2H-MoS2 (P63/mmc) containing 2.3×10²¹ cm⁻³ substitutional Re_Mo defects (12.5% of Mo sites), neutral dopants periodically arranged in the layered bulk, cell fixed to the undoped r2SCAN+rVV10 one, spin-orbit interaction omitted | TASK on r2SCAN+rVV10 geometries (remark: the same calculation in HSE06 missed its lab check; the band edge that is followed isn't the host's outermost in this method) | computed doping-induced band gap change between the host-like band edges -0.025 eV
In-site-doped InAs (F-43m) with 5.6×10²⁰ B atoms per cm³ (3.12% of that sublattice), neutral dopants in a periodic supercell, lattice constants fixed at the undoped r2SCAN+rVV10 values, without SOC | TASK on r2SCAN geometries (remark: the same calculation in HSE06 missed its lab check) | computed doping-induced band gap change between the host-like band edges -0.151 eV
In2O3:Hf (Ia-3, 6.25% of In sites, [Hf] = 1.9×10²¹ cm⁻³), ordered array of neutral impurities, 6 nearest-neighbor O, pure host's r2SCAN lattice, local symmetry 2, spin-orbit coupling neglected | LAK on r2SCAN geometries (remark: the same calculation in HSE06 missed its lab check; another form is close in energy, and other methods may prefer it) | computed doping-induced band gap change between the host-like band edges 0.184 eV
2H-MoTe2 (P63/mmc) with Re on 4.17% of the Mo sites (5.4×10²⁰ cm⁻³), bulk layered crystal, periodic array of neutral dopants, at the undoped r2SCAN+rVV10 lattice, site symmetry mm2, no spin-orbit coupling | LAK on r2SCAN+rVV10 geometries (remark: not checked against measurements; another form is close in energy, and other methods may prefer it; other states lie between the host-like edges) | computed doping-induced band gap change between the host-like band edges 0.012 eV
β-Ga2O3 (C2/m) with substitutional Br_O at a concentration of 1.6×10²¹ cm⁻³ (2.78% of O sites), periodic array of neutral dopants, site beside 3 Ga (1 of them tetrahedral), at the undoped r2SCAN lattice, no spin-orbit coupling | TASK on r2SCAN geometries (remark: the same calculation in HSE06 missed its lab check; forms that distort the whole host were lower) | computed doping-induced band gap change between the host-like band edges -0.142 eV
3C-SiC (F-43m) at a substitutional Al doping level of 4.5×10²⁰/cm³ (0.926% of C sites), periodic dopants in the neutral charge state, lattice vectors of the r2SCAN-relaxed undoped host, spin-orbit effects omitted | r²SCAN (remark: not checked against measurements) | computed doping-induced band gap change between the host-like band edges 0.078 eV
Si-site-doped SiGe (F-43m) with 8.7×10²⁰ Sb atoms per cm³ (3.7% of that sublattice), non-SOC calculation, ordered alloy host at its undoped r2SCAN lattice constants, periodic neutral impurity array | LAK on r2SCAN geometries (remark: the same calculation in HSE06 missed its lab check) | computed doping-induced band gap change between the host-like band edges -0.020 eV
GaN in the P63mc structure containing 6.1×10²⁰ tellurium impurities per cubic centimeter on 1.39% of the nitrogen lattice positions, periodic dopants in the neutral charge state, lattice vectors of the r2SCAN-relaxed undoped host, spin-orbit effects omitted | LAK on r2SCAN geometries (remark: the same calculation in HSE06 missed its lab check) | computed doping-induced band gap change between the host-like band edges -0.059 eV
SnO2 (P42/mnm) with P on 6.25% of the Sn sites (1.7×10²¹ cm⁻³), periodic array of neutral dopants, at the undoped r2SCAN lattice, no spin-orbit coupling | LAK on r2SCAN geometries (remark: the same calculation in HSE06 missed its lab check) | computed doping-induced band gap change between the host-like band edges -0.511 eV
B-substituted ZnO (P63mc, Zn-site dopant fraction 2.78%, dopant concentration 1.2×10²¹ cm⁻³), periodic dopants in the neutral charge state, lattice vectors of the r2SCAN-relaxed undoped host, spin-orbit effects omitted | LAK on r2SCAN geometries (remark: the same calculation in HSE06 missed its lab check) | computed doping-induced band gap change between the host-like band edges -0.050 eV
Ge-site-doped SiGe (F-43m) with 8.7×10²⁰ Ga atoms per cm³ (3.7% of that sublattice), non-SOC calculation, ordered alloy host at its undoped r2SCAN lattice constants, periodic neutral impurity array | HSE06 on r2SCAN geometries (remark: this method missed its lab check) | computed doping-induced band gap change between the host-like band edges -0.098 eV
ZnO (P63mc) with Al on 6.25% of the Zn sites (2.6×10²¹ cm⁻³), periodic array of neutral dopants, at the undoped r2SCAN lattice, no spin-orbit coupling | LAK on r2SCAN geometries (remark: the same calculation in HSE06 missed its lab check) | computed doping-induced band gap change between the host-like band edges -0.066 eV
4H-SiC (space group P6₃mc) with 1.56% of the C atoms replaced by Al (7.6×10²⁰ cm⁻³), neutral dopant in a periodic supercell, hexagonal site with 4 Si neighbors, undoped r2SCAN lattice parameters, 3m site symmetry, without SOC | r²SCAN (remark: not checked against measurements; another form is close in energy, and other methods may prefer it) | computed doping-induced band gap change between the host-like band edges 0.113 eV
3C-SiC (F-43m) with Sb on 3.12% of the C sites (1.5×10²¹ cm⁻³), periodic array of neutral dopants, at the undoped r2SCAN lattice, no spin-orbit coupling | LAK on r2SCAN geometries (remark: the same calculation in HSE06 missed its lab check) | computed doping-induced band gap change between the host-like band edges -0.618 eV
In2O3:Ti (Ia-3, 6.25% of In sites, [Ti] = 1.9×10²¹ cm⁻³), ordered array of neutral impurities, 6 nearest-neighbor O, pure host's r2SCAN lattice, local symmetry 2, spin-orbit coupling neglected | r²SCAN (remark: the same calculation in HSE06 missed its lab check; another form is close in energy, and other methods may prefer it) | computed doping-induced band gap change between the host-like band edges 0.166 eV
As-site-doped InAs (F-43m) with 5.6×10²⁰ Te atoms per cm³ (3.12% of that sublattice), neutral dopants in a periodic supercell, lattice constants fixed at the undoped r2SCAN+rVV10 values, without SOC | r²SCAN (remark: the same calculation in HSE06 missed its lab check) | computed doping-induced band gap change between the host-like band edges 0.033 eV